Na5Y4Si4O16F (space group I-4) by DFT-r2SCAN → frequency of the most intense Raman mode 856 cm-1, area % of the strongest Raman peak 25, scattering efficiency of the strongest Raman line 28 ×10⁻⁹ per cm per sr, total Raman scattering efficiency 110 ×10⁻⁹ per cm per sr, average ion-clamped dielectric constant 2.96